CaBiTe3 in C2/m by r2SCAN+SOC → theoretical band gap 0.23 eV
SnSi7 in Pmm2 by evGW0@r2SCAN → theoretical band gap 0.87 eV
Ga1 O1 S2 Sb1 in P4/nmm, tetragonal by HSE06+D3(BJ) → theoretical band gap 0.00 eV
Mg3BN3 in P4/mmm, +3% biaxial strain in the (001) plane by revPBE0 → theoretical band gap 1.70 eV